At the BLYP level, MoNb<sub>5</sub>N<sub>6</sub> (space group Cmmm, No. 65) shows an electronic density of states near the Fermi level (within about 0.4 eV) of 0.528 states/eV per atom.
According to PBE, RuIrCo (space group P3m1, No. 156) (at 12 GPa) has an electronic density of states near the Fermi level (within about 0.4 eV) of 1.154 states/eV per atom and a largest single-site spin moment (m<sub>max</sub>) of 1.245 Bohr magnetons.
According to PBE, Fe<sub>2</sub>Si<sub>5</sub> (space group P4/mmm, No. 123) ((001) plane strained biaxially by +3%) has an electronic density of states near the Fermi level (within about 0.4 eV) of 0.476 states/eV per atom, an energy difference ΔE with respect to the unstrained lattice of 23.48 meV atom⁻¹ and an average of the two in-plane principal stresses (tension taken as positive) of 8.964 GPa.
At the LDA level, W2Mo2Ge3Si5 (space group Pm) (+2% uniaxial strain along [010]) (remark: doubtful: the average over energy may be far from the value at the Fermi level itself, and can even change the other way) shows an electronic density of states near the Fermi level (within about 0.4 eV) of 0.171 states/eV per atom.
According to rVV10, FeTaSe<sub>4</sub> (space group P-6m2, No. 187) (AFM stacking of FM (10-10) layers) has an electronic density of states near the Fermi level (within about 0.4 eV) of 0.713 states/eV per atom, a largest single-site spin moment (m<sub>max</sub>) of 1.663 Bohr magnetons and an energy relative to the ferromagnetically initialized state of 49.87 meV per Fe atom.
According to PBE, Ti6AlSiC4 (space group P-6m2) has an electronic density of states near the Fermi level (within about 0.4 eV) of 0.306 states/eV per atom.
At the PBE level, Cu2CoSnTe4 (space group C2) shows an electronic density of states near the Fermi level (within about 0.4 eV) of 0.494 states/eV per atom and a largest single-site spin moment (m<sub>max</sub>) of 1.846 Bohr magnetons.
At the PBEsol level, Ru5Pt (space group Pmmn) (+1.5% biaxial strain in the (001) plane, other dimensions held) shows an electronic density of states near the Fermi level (within about 0.4 eV) of 0.978 states/eV per atom, an energy difference ΔE with respect to the unstrained lattice of 14.46 meV atom⁻¹ and an average of the two in-plane principal stresses (tension taken as positive) of 11.20 GPa.
According to AM05, Co1 Mg1 O8 Ti4 (space group F-43m) has an electronic density of states near the Fermi level (within about 0.4 eV) of 0.654 states/eV per atom, a spin polarization P close to the Fermi level of -32.47 % and a largest single-site spin moment (m<sub>max</sub>) of 1.891 Bohr magnetons.
According to r²SCAN, Hf<sub>3</sub>Ti<sub>2</sub>NbN<sub>6</sub> (space group Amm2, No. 38) (+4.5% strain along the [100] axis, no transverse cell relaxation) has an electronic density of states near the Fermi level (within about 0.4 eV) of 0.387 states/eV per atom.
According to PBE+D3(BJ), Cd<sub>3</sub>Ga<sub>2</sub>O<sub>5</sub>Cl<sub>2</sub> (space group I4/mmm, No. 139) (remark: doubtful) has an electronic density of states near the Fermi level (within about 0.4 eV) of 0.049 states/eV per atom.
At the PBEsol level, Mn2PdCdSb2 (space group Pm) (remark: doubtful: the cells may differ in a second way, such as a distortion that only some of them made, so their differences needn't come from the stated change) shows an electronic density of states near the Fermi level (within about 0.4 eV) of 0.585 states/eV per atom, a spin polarization P close to the Fermi level of -1.79 % and a largest single-site spin moment (m<sub>max</sub>) of 3.516 Bohr magnetons.